Calculated properties

Calculations on InRh4MgSc2 (R-3m) with DFT (r2SCAN) yield an electrons per atom (filled shells, In 5p) of 2.2 and a band centre from the Fermi level (filled shells, In 5p) of -3.24 eV. Calculations on Ga3Fe5 (Cmmm) with DFT (r2SCAN) yield an electrons per atom (filled shells, Fe 3d) of 6.7, a band centre from the Fermi level (filled shells, Fe 3d) of -2.94 eV, an electrons per atom (filled shells, Ga 4s) of 1.2, a band centre from the Fermi level (filled shells, Ga 4s) of -7.61 eV, an electrons per atom (filled shells, Ga 4p) of 2.6 and a band centre from the Fermi level (filled shells, Ga 4p) of -4.33 eV. With DFT (r2SCAN), we obtain for AuAg2Ba2 (Amm2) an electrons per atom (filled shells, Ba 5p) of 6.0, a band centre from the Fermi level (filled shells, Ba 5p) of -14.27 eV, an electrons per atom (filled shells, Ag 4d) of 9.9, a band centre from the Fermi level (filled shells, Ag 4d) of -4.83 eV, an electrons per atom (filled shells, Au 5d) of 9.8 and a band centre from the Fermi level (filled shells, Au 5d) of -4.57 eV. With DFT (r2SCAN), we obtain for CuKF5 (Immm) an electrons per atom (filled shells, K 3p) of 6.0, a band centre from the valence band top (filled shells, K 3p) of -9.26 eV, an electrons per atom (filled shells, Cu 3d) of 8.6, a band centre from the valence band top (filled shells, Cu 3d) of -3.97 eV, an electrons per atom (filled shells, F 2p) of 5.5 and a band centre from the valence band top (filled shells, F 2p) of -1.78 eV. With r²SCAN+rVV10, we obtain for C17H12ClNO5 (P-1) an electrons per atom (filled shells, C 2p) of 2.6, a band centre from the valence band top (filled shells, C 2p) of -5.18 eV, an electrons per atom (filled shells, H 1s) of 0.7, a band centre from the valence band top (filled shells, H 1s) of -5.61 eV, an electrons per atom (filled shells, O 2p) of 4.4 and a band centre from the valence band top (filled shells, O 2p) of -4.09 eV. Calculations on In4Ca9 (I4/m) with DFT (r2SCAN) yield an electrons per atom (filled shells, In 5s) of 1.7, a band centre from the Fermi level (filled shells, In 5s) of -5.12 eV, an electrons per atom (filled shells, In 5p) of 3.6 and a band centre from the Fermi level (filled shells, In 5p) of -1.02 eV. Calculations on Al6CuNi5 (Cmmm) with DFT (r2SCAN) yield an electrons per atom (filled shells, Ni 3d) of 9.0, a band centre from the Fermi level (filled shells, Ni 3d) of -2.39 eV, an electrons per atom (filled shells, Cu 3d) of 9.7, a band centre from the Fermi level (filled shells, Cu 3d) of -4.23 eV, an electrons per atom (filled shells, Al 3p) of 2.4 and a band centre from the Fermi level (filled shells, Al 3p) of -4.58 eV. With DFT (r2SCAN), we obtain for Ni5CrSb (P4/mmm) an electrons per atom (filled shells, Sb 5p) of 3.6 and a band centre from the Fermi level (filled shells, Sb 5p) of -4.41 eV. Calculations on AlCu2RhSc4 (R-3m) with DFT (r2SCAN) yield an electrons per atom (filled shells, Al 3p) of 2.8 and a band centre from the Fermi level (filled shells, Al 3p) of -2.28 eV. Calculations on Sn2Co3 (Pnma) with DFT (r2SCAN) yield an electrons per atom (filled shells, Co 3d) of 7.9, a band centre from the Fermi level (filled shells, Co 3d) of -2.40 eV, an electrons per atom (filled shells, Sn 5s) of 1.5, a band centre from the Fermi level (filled shells, Sn 5s) of -8.10 eV, an electrons per atom (filled shells, Sn 5p) of 2.9 and a band centre from the Fermi level (filled shells, Sn 5p) of -3.85 eV. Calculations on Y2PbO2 (I4/mmm) with DFT (r2SCAN) yield an electrons per atom (filled shells, O 2p) of 4.9 and a band centre from the Fermi level (filled shells, O 2p) of -4.57 eV. Calculations on Rh12SrSi6 (R-3m) with DFT (r2SCAN) yield an electrons per atom (filled shells, Rh 4d) of 8.4, a band centre from the Fermi level (filled shells, Rh 4d) of -2.82 eV, an electrons per atom (filled shells, Si 3p) of 2.6 and a band centre from the Fermi level (filled shells, Si 3p) of -4.43 eV.